Simulation summary

r2SCAN+rVV10 on rescaled rev-vdW-DF2 geometries predicts that As substituting for one Mo atom at a depth of 2.1 Å in Mo(110) (remark: the same calculation in rev-vdW-DF2 missed its lab check on pure metals) has an E_form(As_Mo) with respect to AsH3(g) − 3/2 H2(g) and solid Mo of -0.06 eV and a segregation energy E_seg with respect to the same type of site at a depth of 4.4 Å (negative if this site is favoured) of 0.18 eV. LDA gives polar orthorhombic (Pca21) HfO2 ((111) film at -1% biaxial strain, uniform polarization reversal with oxygen crossing the cation planes, through Pbcm) (remark: not checked against measurements) a barrier height for polarization switching of 162.9 meV per formula unit and a ferroelectric polarization P_s along c, half of the total reversal 2P_s of 66.5 μC cm⁻². r2SCAN with a full core hole gives an O atom (neighbours Zn at 1.98 Å (which has 5 O), Zn at 2.06 Å (4 O), In at 2.13 Å (5 O), In at 2.17 Å (6 O)) in amorphous In-Ga-Zn oxide (In:Ga:Zn = 5:1:3) (defect-free, quenched sample 1, 1 eV broadening, energy scale calibrated to ZnO's measured peak) (remark: such values missed their lab check; a learned potential made the glass) an O K-edge absorption onset at a cross section of 0.25 Mb of 531.90 eV, an intensity-weighted mean energy of the O K-edge absorption (528–548 eV) of 538.29 eV, an oxygen K-edge absorption peak energy (1st of 3 peaks) of 533.7 eV, an energy of the 2nd of 3 peaks in the O K-edge XANES of 536.9 eV and an E_peak (O K-edge absorption, peak 3 of 3) of 540.7 eV. r²SCAN predicts that an O atom (bonded to 2 Ga and 1 Zn; 2.33 Å from the defect) at an O vacancy (charge 0; the missing O was bonded to 3 Ga; nearest metals Ga at 1.4 Å, Ga at 1.6 Å, Ga at 2.3 Å, Zn at 3.2 Å and Ga at 3.3 Å) in amorphous Ga-Zn mixed oxide with a molar Ga-to-Zn ratio of 2:1 (remark: not checked against measurements; a learned potential made the glass; with the core hole its sign may differ) has an O 1s binding energy shift without final-state effects, relative to the O average in the defect-free film of 0.06 eV and an initial-state oxygen 1s core-electron binding energy minus that of the same atom without the defect of 0.38 eV. r2SCAN-D4/SMD//B3LYP-D4 predicts that aqueous-phase silicon–oxygen bond cleavage by F⁻ in hydrogen silsesquioxane modeled as the SiH(OSiH3)2–OSiH3 cluster (3 further explicit waters, etchant at 1 mol/L, associative path) (remark: this method missed its lab check) has a G(reactant complex) − G(separated reactants) at 25 °C of 37.9 kJ mol⁻¹, a free energy of the adduct intermediate relative to the isolated reactants at 25 °C of 26.1 kJ mol⁻¹, a Gibbs free energy change ΔG on going from the separated reactants to the second TS (Si–O scission) at 25 °C of 61.3 kJ mol⁻¹ and a G_rel of the product complex (25 °C, reference: infinitely separated reactants) of 31.9 kJ mol⁻¹. HSE06 predicts that Cu_Si in zinc blende Ge0.5Si0.5 (remark: less sure for a partly filled d or f shell; a lower state may be missing; a charge may not be stable; this method missed its lab check) has an ε(+1/0) − E_v of 0.02 eV and an E_c − ε(+1/0) of 1.07 eV. r2SCAN ΔSCF on r2SCAN+rVV10 geometries gives a C atom (bonded to H and 2 C, and to Si of the surface) of intact adsorbed acetylacetone (enol) on pristine β-Si3N4(0001) (coverage 0.67 per nm²) (remark: not checked against measurements; the surface is metastable, as it has a lower form; at best metastable, as a reacted form is lower) a C 1s binding energy shift relative to C bonded to H and 2 C in gas-phase acetylacetone of 0.78 eV, an initial-state part of the C 1s shift (relative to C bonded to H and 2 C in gaseous Hacac) of 2.22 eV and a final-state (screening) part of the C 1s shift (relative to C bonded to H and 2 C in gaseous Hacac) of -1.44 eV. HSE06 on r2SCAN geometries gives a Zn atom (bonded to 4 O at 1.95 to 2.05 Å) in amorphous In-Ga-Zn-O (In:Ga:Zn = 1:3:2) (defect-free, quenched sample 1) (remark: such values missed their lab check; a learned potential made the glass) a QCC C_Q for Zn-67 of 20.8 MHz. transition-state theory on r2SCAN+rVV10 gives the reaction Si-Si + HF → Si-F + H-Si of one molecule with one Si-Si bond in a-Si:H with 10 at.% H (H12Si108 model) (at one 2.49 Å bond picked for a low transition state, with the attacked Si bonded to 4 Si, and the leaving Si to 4 Si at angles of 82°, 111° and 132° to the bond) (remark: not checked against measurements; a learned potential made the glass; other bonds change too; may be several orders of magnitude too high; the highest of 2 saddles; no tunnelling or back reaction) an intrinsic rate constant at 25 °C with the molecule in place at the bond (log10 of the value in s⁻¹) of 0.9. HSE06 on r2SCAN geometries gives an In atom (bonded to 5 O; to 6 O without the defect; 3.19 Å from the defect) at an O vacancy (charge 0; the missing O was bonded to 3 In and 1 Zn; nearest metals In at 1.2 Å, Zn at 2.1 Å, In at 2.3 Å, In at 3.1 Å and In at 3.2 Å) in amorphous In-Zn mixed oxide with a molar In-to-Zn ratio of 1:2 (remark: such values missed their lab check, which had only other elements; a learned potential made the glass; the structure isn't a minimum in HSE06) a C_Q (e²qQ/h) of ¹¹⁵In of 263 MHz. harmonic transition-state theory on rev-vdW-DF2 predicts that the elementary step CH2CHC* + * → CHCHC* + H* on Mo3Si(110) with Si termination (remark: this method missed its lab check on barriers) has a log10 of the forward rate constant in s⁻¹ at 200 °C of 5.9, a log10 of the forward rate constant in s⁻¹ at 300 °C of 7.1, a log10 of the forward rate constant in s⁻¹ at 400 °C of 8.0 and a log10(k_rev/s⁻¹) at 300 °C, per site at unit coverages of 7.6. LAK on r2SCAN geometries predicts that an O atom (bonded to 4 In; 3.93 Å from the defect) at interstitial H (charge +1; as a hydroxyl; nearest metals In at 2.4 Å, In at 2.5 Å, Ga at 2.6 Å, In at 2.8 Å and In at 3.0 Å) in amorphous In-Ga-Zn oxide (In:Ga:Zn = 2:1:1) (remark: such values missed their lab check; a learned potential made the glass; the sign means little, as η is near 1) has a ¹⁷O QCC (C_Q) of -1.73 MHz. LDA predicts that vacancy-compensated Ca-doped Pca2₁ HfO2, Ca on 3.12% of cation sites and vacancies on 1.56% of O sites ((111) film at +2% biaxial strain, one quasi-random Hf31CaO63 cell) (remark: not checked against measurements) has an a-axis length of 5.227 Å, a b-axis lattice parameter of 5.024 Å and a c of 5.047 Å. r2SCAN+rVV10 gives vacancy-compensated La-doped Pca2₁ Hf0.5Zr0.5O2, La on 6.25% of cation sites and vacancies on 1.56% of O sites ((111) film at +2% biaxial strain, one quasi-random Hf15Zr15La2O63 cell) an average Bader charge of La of 2.15 e, an average Bader charge of Hf of 2.73 e, an average Bader charge of Zr of 2.68 e and an average Bader charge of O of -1.36 e. transition-state theory on optB88-vdW//r2SCAN+rVV10 gives the reaction [C4H9S]* + HfCl4 → Cl* + [C4H9S]HfCl3 at a full inhibitor layer of butanethiol (bound by BuSH + OH* → C4H9S* + H2O; 5.6 per nm²), less one molecule per cell, on Cu2O(100) with 5.6 bridging OH/nm² (model of native copper oxide) (1.43 nm² cell, gas at 10 Pa) (remark: not checked against measurements; from a constrained structure, not a true saddle; the true top may be higher; with estimated vibrations) a log10 of the first-order rate constant for reaction of the adsorbed species, in s⁻¹, at 250 °C of -9.1. r²SCAN predicts that an In atom (bonded to 5 O and 1 H; to 6 O without the defect; 2.37 Å from the defect) at an O vacancy holding one H (charge -1; as H on metal; the missing O was bonded to 3 In and 1 Ga; nearest metals Ga at 1.4 Å, In at 2.0 Å, In at 2.5 Å, In at 3.6 Å and Ga at 3.9 Å) in amorphous In-Ga-Zn-O (In:Ga:Zn = 3:1:1) (remark: such values missed their lab check, which had only other elements; a learned potential made the glass; metals trap two of the electrons, and in HSE06 such forms are almost never as stable as charge +1) has a C_Q (e²qQ/h) of ¹¹⁵In of -227 MHz and an electric-field-gradient (EFG) asymmetry η of 0.64. r2SCAN + defect scattering theory predicts that Al_Cu in Cu (Fm-3m, #225) has a dilute-limit defect resistivity per at.% of 1.15 μΩ cm per at.%. LAK + Boltzmann transport with a constant mean free path predicts that 1T-NiTe2 (P-3m1) (r2SCAN structure) (remark: the same calculation in r2SCAN missed its lab check; without dispersion, so weakly bound layers or chains may lie too far apart; a component's sign depends on the scattering that is assumed) has an ordinary Hall coefficient for B ∥ a and ω_cτ ≪ 1 at 295 K (R_H < 0 for electrons) of -3.39 ×10⁻¹⁰ m³/C, a low-field ordinary Hall coeff. (295 K, B ∥ c, n-type negative) of -3.37 ×10⁻¹⁰ m³/C and a direction-averaged ordinary low-field Hall coefficient R_H at 295 K (negative for electrons) of -3.38 ×10⁻¹⁰ m³/C. r²SCAN gives a Zn atom (bonded to 5 O; to 4 O without the defect; 2.99 Å from the defect) at an O vacancy (charge +2; the missing O was bonded to 1 In, 1 Ga and 1 Zn; nearest metals Zn at 2.4 Å, In at 2.5 Å, Ga at 2.7 Å, Zn at 3.0 Å and In at 3.2 Å) in amorphous InGaZnO4 with a low mass density of 5.53 g cm⁻³ (remark: not checked against measurements; a learned potential made the glass; without the cell's charged background, about 0.2 eV higher per unit of positive charge; with the core hole its sign may differ) a Zn 1s binding energy shift without final-state effects, relative to the Zn average in the defect-free film of -0.28 eV and an initial-state zinc 1s core-electron binding energy minus that of the same atom without the defect of -0.36 eV. r2SCAN+rVV10 predicts that a parallel bilayer of MoS2 with its upper layer shifted 1/6 of the cell's long diagonal from AbA AbA stacking (at +2% biaxial strain, sites lettered from the bottom, anions in capitals, AbA BcB is at 1/3) (remark: not checked against measurements) has an energy difference ΔE with respect to the AbA BcB stacking order of 46.78 meV per unit cell, a vdW gap d_vdW (atomic plane to atomic plane) of 3.449 Å and an electrostatic potential offset between vacuum plateaus (top minus bottom) of -9.6 mV. ωB97M-V//ωB97X-D3(BJ) gives the dissociation of an isolated WI3 molecule into WI2 and I⁻ upon capture of a free electron (remark: not checked against measurements) a minimum energy thermochemically required for the reaction at 0 K of 0.02 eV. LAK ΔSCF on r2SCAN geometries predicts that an In atom (with a share of the trapped electrons; neighbours O at 2.09, 2.13, 2.24, 2.30 and 2.48 Å; nearest metal In at 2.82 Å; 5.06 Å from the defect) at interstitial H (charge -1; as a hydroxyl; nearest metals In at 2.4 Å, In at 2.6 Å, In at 2.6 Å, In at 2.9 Å and In at 3.0 Å) in amorphous In-Zn mixed oxide with a molar In-to-Zn ratio of 5:1 (remark: not checked against measurements; a learned potential made the glass; it may ionize in a larger cell; metals trap two of the electrons, and in HSE06 such forms are almost never as stable as charge +1; includes a lasting rearrangement of the glass; without the cell's charged background, about 0.2 eV higher per unit of positive charge) has a XPS chemical shift ΔE_b of the In 3d level relative to its mean in the defect-free film of -0.49 eV. a collision-limit estimate on ωB97M-V//PBE0-D3(BJ) gives the gas-phase reaction SnH3(NMe2) → SnH2(NMe2) + H (remark: not checked against measurements) an upper limit of log10 k∞ (k∞ in s⁻¹) at 200 °C of -16.1, an upper limit of log10 k∞ (k∞ in s⁻¹) at 300 °C of -10.4 and an upper limit of log10 k∞ (k∞ in s⁻¹) at 400 °C of -6.3. r²SCAN predicts that polar orthorhombic (Pca21) HfO2 with Sc on 12.5% of the cation sites and Nb on 12.5% of the cation sites (stress-free, one quasi-random Hf24Sc4Nb4O64 cell, single domain, axis 1 the long one and 3 along the polarization as counted from fluorite) (remark: not checked against measurements) has a stiffness matrix element C44 of 91 GPa, a stiffness matrix element C55 of 84 GPa and a stiffness matrix element C66 of 127 GPa.